Calculations on Te₂Se (#186) with r²SCAN with independent particles and HSE06's gap, at long wavelengths yield an IPA birefringence Δn(0) in the static limit of 0.129 and an independent-particle refractive index in the long-wavelength limit of 6.16. With r²SCAN+rVV10 with independent particles and G0W0's gap, at long wavelengths, we obtain for Zn₄MgTe₅ (#82) an IPA birefringence Δn(0) in the static limit of 0.000 and an independent-particle refractive index in the long-wavelength limit of 2.56.